First-principles data

With DFT-LDA, we obtain for NaBeSb [P63/mmc] an average high-frequency dielectric constant of 10.68 and a directionally averaged long-wavelength refractive index of 3.268.

Calculations on CsRbCaBrI$_3$ [Imm2, No. 44] (on the lattice of CsRbCaClI3) with r²SCAN yield an average high-frequency dielectric constant of 2.961 and a directionally averaged long-wavelength refractive index of 1.721.